formula & system & functional & remark & migration barrier of the pair of substitutional Hf and a vacancy on Ru sites (along [2-1-10]) [eV] & migration barrier of the pair of substitutional Hf and a vacancy on Ru sites (along [01-10]) [eV] \\
\hline
Hf diffusion along the coincidence interface of Ru(0001) with Ti-terminated TiN(111) & 16:13 lattice match, 13.9° rotation, strains of 0.3% and 0.3% in TiN & DFT (PBEsol) & the same calculation in r2SCAN missed its lab check; an idealized interface & 2.72 & 2.72 \\